Computed values

Crystal & Symmetry & Method & Bulk modulus K [GPa] \\
\hline
RhBO3 & R-3c, no. 167 & r²SCAN & 231 \\